Simulation summary

Task: estimate the DFT-r2SCAN result for orthorhombic In2TiO3 (100) (Pnma, no. 62) (thickness t = 12.0 Å).
Answer: electron affinity 3.3 eV